Crystal	Space group	System	Theory	Remark	Base-10 logarithm of the permeability in atoms per meter per second at 100 °C	Base-10 logarithm of the permeability in atoms per meter per second at 400 °C	Base-10 logarithm of the permeability in atoms per meter per second at 800 °C
hexagonal Ti2AlN	P63/mmc	chlorine hopping between interstitial positions, highest-D direction, (001) in-plane, exposed to HCl and H2 each at 1 bar, Henrian behavior and no compound precipitation assumed	PBEsol + harmonic transition-state theory on rescaled r²SCAN geometries and vibrations	not checked against measurements; one saddle of the network is mostly a move of host atoms, with an assumed prefactor	-38.0	-13.5	-2.1